Calculated properties

formula; symmetry; system; theory; remark; result
ordered Ga0.5Al0.5Sb; P-4m2, no. 115; interstitial W, alloy with ordered site occupancies; r2SCAN+rVV10 with HSE06 band edges; "a lower state may be missing; such peaks were too low in GaN"; luminescence band maximum for radiative capture of an electron by the defect with charge +1 0.50 eV
Ga3AlP4; P-43m; Mo on Ga's site, an ordered alloy; r2SCAN with HSE06 band edges; such peaks were too low in GaN; luminescence band maximum for radiative capture of an electron by the defect with charge +1 1.09 eV
ordered Mg0.5Zn0.5Se; P-4m2, no. 115; Zr substituting for Mg, alloy with ordered site occupancies; r2SCAN+rVV10 with HSE06 band edges; such peaks were too low in GaN; PL band maximum ħω_max for radiative capture of a VBM hole in charge state +1 1.24 eV
beta-molybdenum disilicide; P6222, no. 180; interstitial Mn; r2SCAN with HSE06 band edges; "an unsure finite-size correction; a lower state may be missing; a charge may not be stable; such peaks were too low in GaN; this method missed its lab check on levels"; PL band maximum ħω_max for radiative capture of a VBM hole in charge state -2 0.27 eV
ordered Mg0.5Zn0.5O; Pmc21, no. 26; S substituting for O, ordered alloy, lattice site 2a, coordination shell Mg ×2, Zn ×2 at avg. 1.98 Å; r2SCAN with HSE06 band edges; such peaks were too low in GaN; luminescence band maximum for radiative capture of an electron by the defect with charge +1 2.58 eV
rhombohedral BaTiO3; R3m; interstitial Pd; r2SCAN with HSE06 band edges; "a lower state may be missing; a charge may not be stable; such peaks were too low in GaN"; PL band maximum ħω_max for radiative capture of a VBM hole in charge state +1 1.82 eV
silicon carbodiimide nitride; Aea2, no. 41; interstitial Ti; r2SCAN with HSE06 band edges; "a lower state may be missing; such peaks were too low in GaN"; luminescence band maximum for radiative capture of an electron by the defect with charge +1 1.37 eV
dysprosium oxide; Ia-3, no. 206; Pd substituting for Dy, site 8a, first coordination shell 6 × O, average site–O distance 2.28 Å; r2SCAN with HSE06 band edges; such peaks were too low in GaN; luminescence band maximum for radiative capture of an electron by the defect with charge 0 1.47 eV
GaAl3P4; P-43m; Au on Ga's site, an ordered alloy; r2SCAN with HSE06 band edges; such peaks were too low in GaN; luminescence band maximum for radiative capture of an electron by the defect with charge 0 1.13 eV
ordered In0.25Al0.75P; P-43m, no. 215; interstitial Si, alloy with ordered site occupancies; r2SCAN with HSE06 band edges; "a lower state may be missing; the guest may have taken a host atom's site; such peaks were too low in GaN"; luminescence band maximum for radiative capture of an electron by the defect with charge +1 0.87 eV
YAG (YAG); -; Cu substituting for Al, site 16a, first coordination shell 6 × O, average site–O distance 1.92 Å; r2SCAN with HSE06 band edges; "such peaks were too low in GaN; this method missed its lab check on levels"; luminescence band maximum for radiative capture of an electron by the defect with charge 0 2.20 eV
ordered Mg0.125Zn0.875Se; F-43m, no. 216; K substituting for Mg, alloy with ordered site occupancies; r2SCAN with HSE06 band edges + a polaron self-interaction correction; "such peaks were too low in GaN; this method missed its lab check on levels"; luminescence band maximum for radiative capture of an electron by the defect with charge 0 1.25 eV
ordered Sc0.125Al0.875N; Cm, no. 8; Ba substituting for Al, ordered-alloy cell, site 2a, N coordination number 4, mean interatomic distance to these N atoms 1.91 Å; r2SCAN with HSE06 band edges + a polaron self-interaction correction; "such peaks were too low in GaN; this method missed its lab check on levels"; luminescence band maximum for radiative capture of an electron by the defect with charge 0 2.97 eV
α-arsenic triselenide; -; interstitial Ar; r2SCAN+rVV10 with HSE06 band edges; "the carriers may be the host's own; a lower state may be missing; such peaks were too low in GaN"; PL band maximum ħω_max for radiative capture of a VBM hole in charge state -2 0.94 eV
hafnium silicate; I41/amd, no. 141; Gd substituting for Si; r2SCAN with HSE06 band edges + a polaron self-interaction correction; "a charge may not be stable; such peaks were too low in GaN; this method missed its lab check on levels"; luminescence band maximum for radiative capture of an electron by the defect with charge 0 3.47 eV
Mg3CdTe4; P-43m; vanadium (V, which isn't a vacancy) on Cd's site, an ordered alloy; r2SCAN+rVV10 with HSE06 band edges; "such peaks were too low in GaN; this method missed its lab check on levels"; luminescence band maximum for radiative capture of an electron by the defect with charge +1 1.18 eV